First-principles data

Task: estimate the r2SCAN+rVV10 result for the removal of one surface atom as AuCl3(g) on Au(111) surface carrying 6.9 adsorbed chlorine atoms per nm², with no termination before adsorption (0.87 nm^2 surface supercell) (remark: not checked against measurements; a rebuilt layer, which a real surface needn't reach; an upper bound).
Answer: energy of removal at the most favourable site found, using surface ligands where any are needed 3.80 eV

Task: estimate the r2SCAN+rVV10 result for the removal of one surface atom as SiBr3(g) on initially bare Si(100), with buckled dimers (p(2×2)), after adsorbing 5.1 HBr per nm² (1.18 nm² cell) (remark: not checked against measurements; a rebuilt layer, which a real surface needn't reach; an upper bound).
Answer: energy of removal at the most favourable site found, using surface ligands where any are needed 3.11 eV

Task: estimate the r2SCAN+rVV10 result for the removal of one surface atom as NH3(g) on GaN(0001) with F:Ga(top) = 3:4 after 5.7 HF per nm² have adsorbed (1.05 nm^2 surface supercell) (remark: not checked against measurements; a rebuilt layer, which a real surface needn't reach; an upper bound; the polar slab has an unscreened field).
Answer: energy of removal at the most favourable site found, using surface ligands where any are needed 1.10 eV

Q: What does HSE06//r2SCAN+rVV10 give for the removal of one surface atom as TiCl4(g) on TiO2-terminated tetragonal SrTiO3(001), initially bare, with 5.0 O per nm² each replaced by 2 Cl (1.21 nm^2 surface supercell) (remark: not checked against measurements; a rebuilt layer, which a real surface needn't reach; an upper bound)?
A: The energy of removal at the most favourable site found, using surface ligands where any are needed is 1.87 eV.

Q: What does HSE06//r2SCAN+rVV10 give for the removal of one surface atom as CCl4(g) on H-passivated 4H-SiC(0001), one H per surface Si, after H→Cl exchange of 12.2 atoms per nm² (0.98 nm^2 surface supercell) (remark: not checked against measurements; a rebuilt layer, which a real surface needn't reach; an upper bound; on the hexagonally stacked one of this polytype's two terraces)?
A: The energy of removal at the most favourable site found, using surface ligands where any are needed is 10.41 eV.

Task: estimate the HSE06//r2SCAN+rVV10 result for the removal of one surface atom as AsBr3(g) on initially clean GaAs(110) after adsorption of 11.8 Br atoms per nm² (1.35 nm^2 surface supercell) (remark: not checked against measurements; a rebuilt layer, which a real surface needn't reach; an upper bound).
Answer: energy of removal at the most favourable site found, using surface ligands where any are needed 0.95 eV